DFT results

We ran HSE06 hybrid DFT on NiB32As32 in P-43m and found that its calculated band gap is 1.73 eV.
When La4Cu4O4SeS3(111) in P4mm is calculated with r2SCAN meta-GGA, the surface energy σ is 0.80 J/m^2.
We ran r2SCAN meta-GGA on Sc4CuAl7 in R-3m and found that its calculated band gap is 0.00 eV.
We ran r2SCAN+rVV10 on In19P15Te6 in P31m and found that its magnetic moment is 0.00 μB per atom.
When Cd2Be3Se4S in P1 is calculated with HSE06 hybrid DFT, the calculated energy gap including spin-orbit interaction is 3.16 eV.
When Bi2Sc6N3S2 in P-3m1 is calculated with r2SCAN meta-GGA, the ΔEf is -1.72 eV atom⁻¹.
We ran r2SCAN meta-GGA on Co3NiCu8 in P-3m1 and found that its calculated band gap is 0.00 eV.
We ran r2SCAN meta-GGA on Mg6Se5S in C2/m and found that its crystallographic density Dx is 3.98 g cm⁻³, its E_compound − E_competing phases is 18 meV atom⁻¹ and its energy of cohesion is 3.65 eV atom⁻¹.